Computed values

At the r²SCAN with HSE06 band edges level, Fe3Pt on GaN(10-10) (remark: this method failed its lab check) shows an electron barrier of 0.87 eV and a hole barrier of 2.28 eV.

At the r²SCAN+rVV10 with HSE06 band edges level, a Cu6Sn5 (100) contact to Li2Se (110) (remark: this method failed a lab check: a barrier's change between two metals on one substrate) shows an electron barrier of 1.72 eV and a hole barrier of 1.96 eV.

At the r²SCAN with HSE06 band edges level, the Ge (001)–ScP interface (remark: this method failed its lab check) shows an electron barrier of 0.55 eV and a hole barrier of 0.10 eV.

At the r²SCAN+rVV10 with HSE06 band edges level, Ru (10-10)/single-layer ZrNCl (remark: this method failed a lab check: a barrier's change between two contacts, against spectra) shows an electron barrier of 0.085 eV and a hole barrier of 2.797 eV.